Compound, Functional, Remark, Result
single W atom adsorbed on a pseudomorphic Ta bilayer on Mo(110), r2SCAN+rVV10, the added element's arrangement is assumed, "shortest distance to an Ta atom at the most stable adsorption site 2.50 angstrom; adatom height at the lowest-energy site, relative to the outermost atom of the clean surface 1.77 angstrom; Bader charge in the most favourable adsorption site -0.57 e; absolute Hirshfeld spin moment of the adatom at its most stable site 0.00 Bohr magnetons"
single W adatom on Ru-substituted Ta(110) (Ru in 1/4 of the top layer), r2SCAN+rVV10, the added element's arrangement is assumed, shortest adatom–Ta bond length at the saddle point of the hop with the lowest activation energy 2.40 angstrom; height above the topmost atom of the clean surface at the saddle point of the lowest-barrier hop 1.85 angstrom; Bader partial charge at the lowest-barrier hop's transition state -0.46 e; absolute Hirshfeld spin moment of the adatom at the saddle point of the easiest hop 0.91 Bohr magnetons